First-principles data

crystal, case, theory, remark, O K-edge absorption onset at a cross section of 0.25 Mb [eV], intensity-weighted mean energy of the O K-edge absorption (528–548 eV) [eV], energy position of peak 1 of 3 in the O K-edge X-ray absorption near-edge structure [eV], O K-edge photoabsorption peak location (no. 2 of 3) [eV], O K-edge absorption peak energy (3rd of 3 peaks) [eV]
InGaZnO₄ quenched into the amorphous state at 3 K ps⁻¹, "O atom (of a hydroxyl; neighbours Ga at 1.87 Å (which has 4 O), Zn at 2.00 Å (4 O); H at 0.989 Å; 0.99 Å from the defect) at interstitial H (charge +1; as a hydroxyl; nearest metals Ga at 2.3 Å, Zn at 2.4 Å, Zn at 2.5 Å, Ga at 2.6 Å and Zn at 3.2 Å), 1 eV smearing, energy calibration from the experimental ZnO peak position", r2SCAN with half a core hole, such values missed their lab check; a learned potential made the glass, 534.13, 540.28, 536.3, 540.2, 546.1